Q: What does DFT-r2SCAN give for EuZnB5O10 in P21/c?
A: The mean electron effective mass is 27.00 m_e.

Task: estimate the r²SCAN+rVV10 result for Y2CI2 in P-3m1, #164.
Answer: mean electron effective mass 0.51 m_e

Task: estimate the r²SCAN+rVV10 result for RaLa2MnS5 in I4/mcm.
Answer: mean electron effective mass 0.60 m_e

Task: estimate the r²SCAN+rVV10 result for Eu2HI2F in P-4m2, #115.
Answer: mean electron effective mass 1.10 m_e